SrPdCu2Ga [Imm2] by r²SCAN -> shear modulus 16.6 GPa, modulus of elasticity in tension 46.4 GPa, ν 0.40, mass density 6.94 g/cc, incompressibility K 78.0 GPa, universal elastic anisotropy index 0.96
Ta2Ga3 [C2/m] by r²SCAN -> resistivity–mean free path product along the worst axis 22.3 ×10⁻¹⁶ Ω m²
GaAl2CrS6 [C2/c] by r²SCAN -> fractional change in magnetic moment per fractional change in volume 0.34, incompressibility K 83.6 GPa
CrF3·9H2O [R3] by HSE06 -> calculated minimum direct band gap 6.06 eV
MgZrAuIn [Pmmm] by r²SCAN -> n(Zr 4d) per atom summed over filled states 3.3, DOS-weighted average of E − E_F over occupied Zr 4d states -1.81 eV, n(Au 5d) per atom summed over filled states 9.6, DOS-weighted average of E − E_F over occupied Au 5d states -4.84 eV, n(In 5s) per atom summed over filled states 1.3, DOS-weighted average of E − E_F over occupied In 5s states -5.87 eV
Sr14Sn3P12 [R3] by r2SCAN+rVV10 -> minimum tin–phosphorus bond distance d_min 2.53 Å, minimum strontium–phosphorus bond distance d_min 3.01 Å
C6H2Cl4 [P2_1/c] by r2SCAN+rVV10 -> energy separation ΔE to the next valence band 0.00 eV
HfNi4Rh [F-43m] by r²SCAN -> nearest-neighbour spacing d(Ni–Ni) 2.34 Å, minimum hafnium–nickel bond distance d_min 2.77 Å, minimum nickel–rhodium bond distance d_min 2.77 Å
ScGa2Al3 [C2/c] by r²SCAN -> CIELAB lightness L* 87, a* (CIELAB colour) 0.00, CIELAB b* 0.00, metric chroma C*_ab 1
SrCoPuO6 [P-31c] by r2SCAN+U shifted to the HSE06 gap -> long-wavelength index of refraction 2.27, high-frequency dielectric constant ε_∞ 5.13, real refractive index (589 nm) 2.42, double refraction at long wavelengths 0.246, refractive-index anisotropy at 589 nm 0.303, optical absorption edge at 1 μm⁻¹ (direct transitions only) 2.70 eV
Pb2ScPaO6 [C2/m] by r²SCAN -> minimum protactinium–oxygen bond distance d_min 2.11 Å, minimum scandium–oxygen bond distance d_min 2.12 Å, minimum lead–oxygen bond distance d_min 2.52 Å
Na2TlIrCl8 [P2/m] by r2SCAN+rVV10 -> electric field gradient (EFG) V_zz at sodium nuclei 0.97 ×10²¹ V/m², η_Q(Na) 0.60, abs(C_Q) for Na 2.45 MHz, max. NQR freq. (Na) 1.30 MHz, electric field gradient (EFG) V_zz at thallium nuclei 28.2 ×10²¹ V/m², η_Q(Tl) 0.85